{"formula": "VPbBaO4", "sg": "#63", "xc": "MACE-MPA-0 (machine-learned potential)", "remark": "doubtful: the cell and its end members may not have kept one structure", "energy of mixing from Ba2VO4 and Pb2VO4 in the I4/mmm structure [meV/atom]": -4.769}